Simulation summary

HSEsol predicts that FeCo₂Ni₉ (space group P4/mmm) (at 4 GPa) has a calculated band gap of 0.00 eV.
HSE06+D3(BJ) predicts that C₃₀H₂₀OS (space group P-1) has a calculated band gap of 1.84 eV.
v2-sregTM predicts that Cr₂TaWN₄ (space group P3m1) has a calculated band gap of 0.00 eV.
HSE06 hybrid DFT gives Zr₄Pt₂NiPd (space group P1) (P1 configuration, 56% heteroatomic pairs) a calculated band gap of 0.00 eV.
r²SCAN+rVV10 predicts that CdSn₂O₂I₂ (space group C2/m) (lattice parameters set to CdSn₂O₂Br₂ values) has a calculated band gap of 1.55 eV.
rVV10 predicts that C₁₂H₁₀Cl₂ZnN₂O₄ (space group P-1) has a calculated band gap of 2.21 eV.
PBEsol+DMFT gives MnFeHfSi₂ (space group I-4m2) a calculated band gap of 0.00 eV.
optPBE-vdW gives Hf₂PtNi₃Al₂ (space group P3m1) a calculated band gap of 0.00 eV.